Simulation summary

DFT (r2SCAN) gives SC16 GaAs (Pa-3) a shear modulus G of 52 GPa and an E-modulus of 124 GPa. Measurements on GaAs (F-43m) find a Young's modulus of 124 GPa. Measurements on GaAs (zincblende, F-43m) find a shear modulus of 48.8 GPa (isotropic polycrystal average).
DFT (r2SCAN) predicts that a (102) slab of tetragonal Mn₂FeAl₃ (P4/mmm, No. 123) has an E_vac − E_F of 4.41 eV.
a search for surface states (r²SCAN+rVV10) gives monoclinic Ge₄Te₃Se (P2/c, No. 13) (remark: may differ on a face or cut of like energy; the crystal distorts in a learned potential; a narrow gap among heavy atoms, without spin-orbit coupling) a semilocal-DFT surface bandgap of 0.32 eV.
r²SCAN+rVV10 predicts that tetragonal AgZn₂AlS₄ (I4̄2m, No. 121) has a D_calc of 4.06 g/cm3, an energy relative to the most stable decomposition products of 12 meV per atom and a crystal binding energy relative to isolated atoms of 3.74 eV/atom.